Calculated properties

Compound	Space group	Case	Functional	Remark	Result
Zn5Te4Se	P3m1	Na on Zn's site	a hydrogen-like model (on r²SCAN+rVV10's band mass)	a hydrogen-like estimate	acceptor level above the VBM 0.10 eV; deepest defect level measured from the nearest band edge 0.10 eV
Ba2Pd9Sb3	C2/c	-	DFT (PBEsol)	-	B0 92 GPa
(001) monoclinic Ag4HgGe2S7 surface	Cc, #9	-	r2SCAN meta-GGA	-	surface energy 0.3 J/m2
orthorhombic DyMnSi	Pnma, #62	-	r2SCAN meta-GGA	-	modulus of rigidity 58 GPa; Young modulus 143 GPa